DFT results

When TiMoN2 [P-6m2] (+1.6% biaxial strain in the (0001) plane) is calculated with PBE, the atomic volume is 10.2 Å^3/atom. When Hf2GeSiTe2 [P-4m2] (+2% biaxial strain in the (001) plane) is calculated with r²SCAN (remark: doubtful: it relaxed to a cell whose proportions differ from the given one's by over 8%), the atomic volume is 23.7 Å^3/atom. When Pb3ZrNb2O9 [P4/mmm] (+1% biaxial strain in the (001) plane) is calculated with PET-OMat-S (machine-learned potential), the atomic volume is 14.4 Å^3/atom. We ran PET-OMat-S (machine-learned potential) on Pt$_{5}$Ca [P6/mmm] and found that its atomic volume is 18.6 Å^3/atom. When Cd$_{2}$Mn$_{2}$N [Cmmm] is calculated with PET-OMat-S (machine-learned potential) (remark: doubtful), the atomic volume is 15.3 Å^3/atom. When Pb$_{3}$SiGe$_{4}$ [P3m1] (uniaxially strained by -0.75% along [1$\bar{1}$00]) is calculated with PBEsol, the atomic volume is 28.6 Å^3/atom. When VNbCP [P-6m2] (-0.8% biaxial strain in the (10-10) plane) is calculated with PBEsol, the atomic volume is 12.0 Å^3/atom. When ordered Hf$_{0.5}$Zr$_{0.5}$N [Pmma] is calculated with r²SCAN, the atomic volume is 11.8 Å^3/atom. When Fe$_{4}$NbY [F$\bar{4}$3m] is calculated with PET-OMat-S (machine-learned potential), the atomic volume is 14.5 Å^3/atom. When ordered Ta$_{0.25}$Nb$_{0.75}$Se$_{2}$ [P2/m] (biaxially strained by +1% in the (100) plane) is calculated with GFN1-xTB (tight binding), the atomic volume is 18.7 Å^3/atom. When AlFeLa$_{2}$O$_{6}$ [P4/mmm] is calculated with PBEsol, the atomic volume is 10.9 Å^3/atom. When AlCuTe$_{2}$ [P3m1] (biaxially strained by -1% in the (0001) plane) is calculated with PBEsol, the atomic volume is 26.7 Å^3/atom.